ScZrP<sub>2</sub> (scandium zirconium phosphide) (No. 166); MACE-MPA-0 (machine-learned potential) (remark: without LO-TO splitting); highest zone-center phonon 347 cm-1
Cd2Be4S3Se3 (P3m1); hybrid DFT (HSE06); lowest optical phonon at the zone centre (negative if imaginary) 35.48 cm⁻¹